Simulation summary

Crystal & Functional & Remark & Energy of the quartet relative to the doublet [kJ/mol] \\
\hline
gaseous Ru(CH3N(CH3)NH)F4 & PBE0-D3(BJ)//ωB97X-D3(BJ) & the quartet is spin-contaminated, so the true gap may be twice this; spin-contaminated; a ground state's spin is unsure & 6.8 \\